Computed values

compound  symmetry  system  functional  result
Y4Bi3Sb  Cmmm  -  HSE06  lowest q = 0 optical phonon frequency ν_opt (minus sign if imaginary) 51.81 cm⁻¹
Mo3SSe4Te  Cm  -3.6% (100) biaxial strain  PET-OMat-S+D3(BJ) (machine-learned potential)  lowest q = 0 optical phonon frequency ν_opt (minus sign if imaginary) 83.56 cm⁻¹
Al3As2Sb  P3m1  external pressure of 4 GPa  PBEsol  lowest q = 0 optical phonon frequency ν_opt (minus sign if imaginary) 29.69 cm⁻¹; mean phonon thermal conductivity κph at a temperature of 300 K 12.45 W/mK; κph(300 K) perpendicular to the c axis 15.42 W/mK; κl,avg (300 K, no isotope scattering) 12.49 W/mK
MnPd2PtO6  Cmmm  -  PET-OMat-S (machine-learned potential)  lowest q = 0 optical phonon frequency ν_opt (minus sign if imaginary) 132.2 cm⁻¹
PbZn2Te3  Imm2  -  LDA  lowest q = 0 optical phonon frequency ν_opt (minus sign if imaginary) 23.79 cm⁻¹
ZnAlBTe4  I-4  -  SevenNet-0 (machine-learned potential)  lowest q = 0 optical phonon frequency ν_opt (minus sign if imaginary) 50.88 cm⁻¹
Na4BaAs2  R-3m  -  SG4  lowest q = 0 optical phonon frequency ν_opt (minus sign if imaginary) 64.42 cm⁻¹
Ba3SnS4  Pmm2  external pressure of 4 GPa  PBEsol  lowest q = 0 optical phonon frequency ν_opt (minus sign if imaginary) 36.28 cm⁻¹